Computed values

formula  symmetry  system  functional  mean distance to the nearest neighbour [Å]  distance between the film's outermost nuclei [Å]  shortest distance between two atoms [Å]
tetragonal RuCrTa6 (100) surface  I4/mmm  11.2 Å film  r²SCAN  2.681  8.931  2.582